First-principles data

According to B3LYP-D4/C-PCM, the third transition state in the aqueous cleavage of the Si-H bond of SiH2(GeH3)-H (a cluster model of SiGe) by OH⁻ with N(CH3)4⁺ (3 further explicit waters, etchant at 1 mol/L, its parts already together, associative path; at this point: H transfer) has a Si–H distance to the leaving group of 3.434 angstrom and an absolute value of the imaginary frequency of 873 1/cm. At the HSE level, Ga replacing Si near the interface of Si₃N₄ on the polar Al₀.₂₅Ga₀.₇₅N surfaces (1.7 Å into amorphous Si₃N₄ from interface 1 (metal-polar Al₀.₂₅Ga₀.₇₅N(0001)/Si₃N₄), site bonded to 4 N) (remark: one site in one model) shows a total spin magnetization in charge state +1 of 0.00 Bohr magnetons, a shortest bond distance from the Ga atom, to a neighbouring N, charge state +1 of 1.812 angstrom and an IAO atomic charge of Ga for the defect in charge state +1 of 0.93 e.